Calculations on WTi3Mo2C6 (space group No. 12) with DFT (PBEsol) (remark: without LO-TO splitting) yield a highest optical phonon frequency at Γ of 727 1/cm. Calculations on ScZn2Ge (space group P4/mmm) with r2SCAN+rVV10 yield an average DOS within approximately ±0.4 eV of the Fermi level of 0.278 states/eV per atom. Calculations on the In3AsS2(001) surface (space group No. 71) (11.9 Å film) with DFT (PBEsol) yield a vacuum work function of 4.41 eV. With DFT (r2SCAN), we obtain for neutral He in an interstitial position in Ca2CoNiN2 (space group No. 47) (24-atom cell, from the pure elements) a ΔEf of 1.94 eV.